crystal & space group & method & lowest optical phonon frequency at Γ (imaginary shown as negative) [cm-1] \\
\hline
Ir2Mo5Ti & P-4m2 & MACE-MPA-0 (machine-learned potential) & 32.10 \\